harmonic transition-state theory on RPBE//rev-vdW-DF2 gives Al(CH₃CH(CH₂)CH₃)2I* → Al(CH₃CH(CH₂)CH₃)I* + CH₃CH(CH₂)CH₃* on the Al/Sc-terminated Al₃Sc(111) surface (remark: an adsorbate has partly split) a log10 of the forward rate constant in s⁻¹ (200 °C) of 4.1, a log10 of the forward rate constant in s⁻¹ (300 °C) of 5.6 and a log10 of the forward rate constant in s⁻¹ (400 °C) of 6.6.

harmonic transition-state theory on r2SCAN+rVV10//rev-vdW-DF2 predicts that the surface reaction Mo(NH)F₅(ads) → MoF₅(ads) + NH(ads) on Mo/N-terminated β-Mo₂N(001) (remark: the same calculation in rev-vdW-DF2 missed its lab check on barriers; may include the slab's own magnetism) has a log10 of the forward rate constant in s⁻¹ (200 °C) of 8.9, a log10 of the forward rate constant in s⁻¹ (300 °C) of 9.5, a log10 of the forward rate constant in s⁻¹ (400 °C) of 9.8 and a log10 of the backward rate constant in s⁻¹ (300 °C, per site at unit coverages) of -8.1.

harmonic transition-state theory on optB88-vdW//rev-vdW-DF2 predicts that CH₃CH(ads) → CH₃C(ads) + H(ads) on Al-terminated θ-phase CuAl₂(001) (remark: the same calculation in rev-vdW-DF2 missed its lab check on barriers; the surface itself rearranges) has a log10 of the forward rate constant in s⁻¹ (200 °C) of 0.8, a log10 of the forward rate constant in s⁻¹ (300 °C) of 3.1, a log10 of the forward rate constant in s⁻¹ (400 °C) of 4.7 and a log10 of the backward rate constant in s⁻¹ (300 °C, per site at unit coverages) of 4.5.

harmonic transition-state theory on r2SCAN+rVV10//rev-vdW-DF2 predicts that Br atom transfer from adsorbed SiH₂Br to the Si-terminated (112) surface of tetragonal MoSi₂, leaving SiH₂* (remark: the same calculation in rev-vdW-DF2 missed its lab check on barriers) has a log10 of the forward rate constant in s⁻¹ (200 °C) of 6.7, a log10 of the forward rate constant in s⁻¹ (300 °C) of 7.7, a log10 of the forward rate constant in s⁻¹ (400 °C) of 8.4 and a log10 of the backward rate constant in s⁻¹ (300 °C, per site at unit coverages) of 2.7.

harmonic transition-state theory on rev-vdW-DF2 predicts that the reaction CH2CHCH* + O* → CHCHCH* + OH* on Ni(111) (remark: this method missed its lab check on barriers) has a log10 of the forward rate constant in s⁻¹ (200 °C, per site at unit coverages) of 1.6, a log10 of the forward rate constant in s⁻¹ (300 °C, per site at unit coverages) of 3.6, a log10 of the forward rate constant in s⁻¹ (400 °C, per site at unit coverages) of 5.1 and a log10 of the backward rate constant in s⁻¹ (300 °C, per site at unit coverages) of 4.1.

harmonic transition-state theory on rev-vdW-DF2 predicts that the reaction Rh(acac)(CO)2* → Rh(acac)(CO)* + CO* on Rh(211) (acac: acetylacetonate) (remark: this method missed its lab check on barriers) has a log10 of the forward rate constant in s⁻¹ (200 °C) of 11.9, a log10 of the forward rate constant in s⁻¹ (300 °C) of 12.1, a log10 of the forward rate constant in s⁻¹ (400 °C) of 12.2, a log10 of the backward rate constant in s⁻¹ (300 °C, per site at unit coverages) of 9.2 and a log10 of the reaction probability per collision from the gas (300 °C) of 0.0.

harmonic transition-state theory on optB88-vdW//rev-vdW-DF2 gives the reaction PF2* → PF* + F* on Ru/Si-terminated CsCl-type RuSi(110) (remark: the same calculation in rev-vdW-DF2 missed its lab check on barriers) a log10 of the forward rate constant in s⁻¹ (200 °C) of 4.8, a log10 of the forward rate constant in s⁻¹ (300 °C) of 6.2, a log10 of the forward rate constant in s⁻¹ (400 °C) of 7.2 and a log10 of the backward rate constant in s⁻¹ (300 °C, per site at unit coverages) of 6.0.

harmonic transition-state theory on RPBE//rev-vdW-DF2 gives the surface step AlH₂(CH₃CH(CH₃)O)* → AlH(CH₃CH(CH₃)O)* + H* on the Al-terminated Al₃Ti(110) surface a log10 of the forward rate constant in s⁻¹ (200 °C) of 9.3, a log10 of the forward rate constant in s⁻¹ (300 °C) of 10.0, a log10 of the forward rate constant in s⁻¹ (400 °C) of 10.6, a log10 of the backward rate constant in s⁻¹ (300 °C, per site at unit coverages) of 10.6 and a log10 of the reaction probability per collision from the gas (300 °C) of 0.0.

harmonic transition-state theory on optB88-vdW//rev-vdW-DF2 predicts that dissociation of adsorbed SiHI₂ into adsorbed SiHI and an adsorbed I atom on Si-terminated IrSi(011) (axes b < a < c) (remark: the same calculation in rev-vdW-DF2 missed its lab check on barriers) has a log10 of the forward rate constant in s⁻¹ (200 °C) of 12.3, a log10 of the forward rate constant in s⁻¹ (300 °C) of 12.4, a log10 of the forward rate constant in s⁻¹ (400 °C) of 12.5 and a log10 of the backward rate constant in s⁻¹ (300 °C, per site at unit coverages) of 8.3.

harmonic transition-state theory on r2SCAN+rVV10//rev-vdW-DF2 gives RuF(ads) → Ru(ads) + F(ads) on N-covered Ru(0001) (5.9 N atoms/nm²) (supercell area of 1.02 nm²) (remark: the same calculation in rev-vdW-DF2 missed its lab check on clean surfaces' barriers; the layer rearranges into a higher form than its reference, and a lower one may exist) a log10 of the forward rate constant in s⁻¹ (200 °C) of 1.3, a log10 of the forward rate constant in s⁻¹ (300 °C) of 3.2, a log10 of the forward rate constant in s⁻¹ (400 °C) of 4.5 and a log10 of the backward rate constant in s⁻¹ (300 °C, per site at unit coverages) of 10.1.

harmonic transition-state theory on RPBE//rev-vdW-DF2 gives the reaction cyclo[CH(SiCl2)CHCHCHCH]* → cyclo[CH(SiCl)CHCHCHCH]* + Cl* on Si-terminated TiSi(210) (axes b < c < a) a log10 of the forward rate constant in s⁻¹ (200 °C) of 12.1, a log10 of the forward rate constant in s⁻¹ (300 °C) of 12.2, a log10 of the forward rate constant in s⁻¹ (400 °C) of 12.3 and a log10 of the backward rate constant in s⁻¹ (300 °C, per site at unit coverages) of 10.3.

harmonic transition-state theory on r2SCAN+rVV10//rev-vdW-DF2 predicts that CH₃C(CH₂)CH₃* dissociation to CH₃C(CH₂)CH₂* + H* at the (110) surface of molybdenum (remark: the same calculation in rev-vdW-DF2 missed its lab check on barriers) has a log10 of the forward rate constant in s⁻¹ (200 °C) of 9.8, a log10 of the forward rate constant in s⁻¹ (300 °C) of 10.3, a log10 of the forward rate constant in s⁻¹ (400 °C) of 10.7, a log10 of the backward rate constant in s⁻¹ (300 °C, per site at unit coverages) of 0.8 and a log10 of the reaction probability per collision from the gas (300 °C) of 0.0.